Relaxed structures from a DFT study of the aqueous equilibrium [Ir(H2O)6]³⁺ + C3H2O4²⁻ ⇌ [Ir(C3H2O4)(H2O)4]⁺ + 2 H2O; ligand, in any protonation state: malonate

They can include metastable forms and fragments. Learned potentials proposed many of the starting structures.

A dissolved species (3 C, 10 H, 1 Ir and 8 O atoms, charge +1, singlet), relaxed in B3LYP-D4 in a continuum of water:
22
pbc="F F F"
Ir -0.286 -0.045 -0.676
O 0.315 -1.396 0.685
C 0.789 -1.09 1.859
O 1.236 -1.966 2.604
C 0.73 0.355 2.336
C 1.18 1.46 1.389
O 0.761 1.454 0.157
O 1.893 2.376 1.807
H -0.33 0.562 2.572
H 1.295 0.441 3.269
O -1.378 -1.561 -1.63
O -0.932 1.301 -2.15
O 1.391 -0.501 -1.789
O -1.984 0.446 0.398
H -0.602 1.09 -3.043
H 2.102 0.156 -1.671
H -2.114 -0.121 1.181
H -1.357 -2.404 -1.142
H -0.638 2.213 -1.972
H 1.779 -1.358 -1.533
H -1.052 -1.768 -2.525
H -2.799 0.356 -0.13

A dissolved species (3 C, 12 H, 1 Ir and 9 O atoms, charge +1, singlet), relaxed in B3LYP-D4 in a continuum of water:
25
pbc="F F F"
Ir -0.655 -0.991 -0.267
O -0.08 2.878 0.04
C 1.207 3.091 0.176
O 1.66 4.221 0.031
C 2.176 1.953 0.51
C 1.511 0.628 0.782
O 1.095 0.02 -0.281
O 1.337 0.224 1.946
H 2.848 1.862 -0.357
H 2.771 2.276 1.375
O -1.452 0.778 0.266
O -2.527 -1.921 -0.372
O 0.234 -2.82 -0.843
O -0.491 -1.554 1.706
O -0.862 -0.409 -2.249
H -0.528 1.935 0.171
H -1.817 0.725 1.162
H -2.713 -2.494 0.394
H -3.254 -1.271 -0.391
H 1.188 -2.734 -1.014
H -0.145 -3.203 -1.654
H 0.269 -0.969 2.031
H -0.204 -2.48 1.805
H -1.533 0.291 -2.359
H -0.037 -0.035 -2.609

A dissolved species (3 C, 10 H, 1 Ir and 8 O atoms, charge +1, singlet), relaxed in B3LYP-D4 in a continuum of water:
22
pbc="F F F"
Ir -0.597 0.162 0.394
O 1.255 -0.47 0.853
C 2.194 -0.684 -0.023
O 3.275 -1.169 0.32
C 1.971 -0.271 -1.472
C 0.658 -0.643 -2.147
O -0.463 -0.431 -1.521
O 0.662 -1.092 -3.296
H 2.029 0.833 -1.494
H 2.799 -0.653 -2.078
O -0.82 0.781 2.386
O 0.045 2.072 -0.071
O -1.294 -1.728 0.841
O -2.553 0.816 0.008
H -0.688 -2.218 1.428
H -3.234 0.274 0.447
H -0.417 2.755 0.449
H -1.599 0.402 2.832
H 0.995 2.207 0.101
H -1.389 -2.28 0.042
H -2.774 0.794 -0.941
H -0.056 0.543 2.942

A dissolved species (3 C, 10 H, 1 Ir and 8 O atoms, charge +1, singlet), relaxed in B3LYP-D4 in a continuum of water:
22
pbc="F F F"
Ir -0.567 0.081 0.402
O 1.208 -0.766 0.815
C 2.167 -0.911 -0.054
O 3.2 -1.514 0.244
C 2.027 -0.275 -1.431
C 0.72 -0.466 -2.19
O -0.408 -0.263 -1.573
O 0.739 -0.761 -3.387
H 2.146 0.814 -1.284
H 2.854 -0.614 -2.062
O -0.822 0.45 2.45
O 0.28 1.957 0.234
O -1.401 -1.803 0.556
O -2.48 0.877 0.073
H -1.958 -1.909 1.349
H -2.825 0.659 -0.812
H 0.265 2.305 -0.677
H -1.649 0.084 2.813
H -0.164 2.627 0.786
H -0.716 -2.496 0.62
H -2.51 1.85 0.132
H -0.106 0.075 2.995

A dissolved species with 12 outer waters (3 C, 34 H, 1 Ir and 20 O atoms, charge +1, singlet), relaxed in B3LYP-D4 in a continuum of water:
58
pbc="F F F"
Ir 0.172 -0.502 -0.062
O 1.983 -0.978 0.74
C 3.086 -1.049 0.067
O 4.126 -1.469 0.598
C 3.118 -0.567 -1.374
C 2.016 -1.042 -2.309
O 0.794 -1.053 -1.905
O 2.303 -1.376 -3.472
H 3.037 0.534 -1.337
H 4.09 -0.815 -1.812
O -0.579 0.019 1.812
O 0.799 1.437 -0.372
O -0.491 -2.441 0.226
O -1.698 -0.102 -0.847
H -1.299 -2.411 0.791
H -1.675 0.002 -1.837
H 0.494 1.785 -1.26
H -1.326 -0.601 2.036
H 0.423 2.066 0.311
H 0.172 -3.043 0.693
H -2.067 0.75 -0.463
H 0.112 -0.09 2.516
O -0.042 -1.506 -4.911
H 0.83 -1.493 -4.44
H 0.15 -1.217 -5.815
O -2.58 -1.724 1.903
H -3.317 -1.104 1.652
H -2.864 -2.175 2.712
O 3.421 -3.183 2.638
H 3.2 -2.68 3.437
H 3.731 -2.505 1.989
O -2.611 2.099 0.289
H -2.647 2.756 -0.452
H -1.855 2.4 0.841
O 1.623 -0.239 3.331
H 2.011 -0.626 2.514
H 1.707 -0.912 4.024
O -0.246 3.067 1.444
H 0.226 2.885 2.301
H -0.112 4.009 1.26
O -4.394 0.18 1.263
H -4.998 -0.047 0.539
H -3.841 0.916 0.913
O -2.31 3.855 -1.775
H -2.975 3.892 -2.479
H -1.531 3.405 -2.178
O -0.145 2.369 -2.673
H -0.618 1.609 -3.102
H 0.485 2.705 -3.329
O -1.562 0.233 -3.514
H -2.381 0.401 -4.004
H -1.036 -0.417 -4.056
O 1.195 -4.102 1.341
H 1.971 -3.757 1.855
H 0.757 -4.737 1.927
O 1.151 2.484 3.683
H 0.649 2.579 4.507
H 1.369 1.527 3.626
